Computed values

With AM05, we obtain for Pd₃Au₃In₂ [Pmmm] (-0.5% uniaxial strain along [001]) (remark: doubtful: the k-mesh, or the interpolation on it, may be too coarse) a near-Fermi-level density of states (DOS, window half-width ≈ 0.2 eV) of 0.379 states/eV per atom.